trigonal ordered Ga0.5Al0.5Se0.5S0.5 [P-3m1], 2D form, 2-layer stack
functional: rVV10
electron affinity: 4.6 eV

rhombohedral SbAsP6 [R3]
functional: GGA-PBEsol
remark: doubtful
static dielectric constant: 31

tetragonal VRh2Ga (100) [I4/mmm], 7.8 Å thick layer
functional: HISS
remark: doubtful: it includes the strain energy of another functional's geometry
surface energy: 2.1 J/m2

tetragonal MgPt2Al [I4/mmm], neutral Al vacancy, 32 atoms/cell
functional: TM
density of states within about 0.4 eV of the Fermi level: 0.219 states/eV per atom

Ti4IrRh [P4/mmm]
functional: v2-sregTM
density of states within about 0.4 eV of the Fermi level: 0.564 states/eV per atom

Ca2B2SiO7 [P-421m], (100) surface, 7.1 Å film
functional: HSE
electron affinity: 1.0 eV

monoclinic vanadyl molybdate (VMoO5) [Cm]
functional: GGA-PBEsol
bulk modulus: 99 GPa

hexagonal NbIrZn [P-62m], Mg at the Zn position, 1-in-9 replacement
functional: GGA-PBEsol
substitution energy: 0.5 eV

tetragonal FeCoPdNi [P4mm]
functional: r²SCAN
density of states within about 0.4 eV of the Fermi level: 0.868 states/eV per atom
spin polarisation near the Fermi level: -67.86 %
largest spin moment on one atom: 3.023 μB

tetragonal Y2ZnIn [P4/mmm]
functional: r²SCAN
formation energy: -0.5 eV/atom

orthorhombic Au3Ga2Al (001) [Pmmn], 5.2 Å thick layer
functional: N12
density of states within about 0.2 eV of the Fermi level: 0.337 states/eV per atom

hexagonal Sr3NBi (11-20) [P6_3/mmc], 14.5 Å thick layer
functional: GGA-PBEsol
surface energy: 0.7 J/m2

tetragonal Tl2SeBr6 [I4/m]
functional: GGA-PBEsol
bulk modulus: 19 GPa

beta-magnesium molybdate, Ni at the Mo position (site 2 of 2), 1-in-4 replacement
functional: PBEsol+SOC
net spin moment of the cell: 3.996 μB
largest spin moment on one atom: 1.127 μB
largest orbital moment on one atom, in size: 0.074 μB

monoclinic CaY3Zr2N6 (100) [C2/m], 14.2 Å thick layer
functional: r²SCAN
density of states within about 0.2 eV of the Fermi level: 0.118 states/eV per atom

monoclinic InGa2P3 [C2/m]
functional: PET-OMAD-S (machine-learned potential)
volume: 22 Å³/atom

rhombohedral ordered Ga0.5Al0.5P (0001) [R-3m], 12.9 Å thick layer
functional: HSE
work function: 4.6 eV

Mg3RhCu2 [P4/mmm]
functional: GGA-PBEsol
lowest optical phonon at the zone centre (negative if imaginary): 106.1 cm⁻¹

monoclinic ordered HfS0.5Se1.25Te0.25 [Pm]
functional: MS0
calculated gap between filled and empty levels: 0.048 eV

tetragonal HfCuGe2 (100) [P4/nmm], 3.8 Å thick layer
functional: r2SCAN+SOC
work function: 4.5 eV

CdNiF4, (010) film, about 10 Å thick ({110} on the underlying tetragonal axes)
functional: GGA-PBEsol
ionization potential: 6.2 eV

L12 TiPt3, Au at the Ti position, 25% Au-doped
functional: SCAN
density of states within about 0.4 eV of the Fermi level: 0.547 states/eV per atom

rhombohedral hexalithium uranate (Li6UO6) [R-3m], (10-11)-oriented surface, 15.5 Å thick layer
functional: PBEsol+SOC
electron affinity: 2.5 eV

orthorhombic barium orthogermanate (Ba2GeO4) [Ama2]
functional: r²SCAN
formation energy: -2.7 eV/atom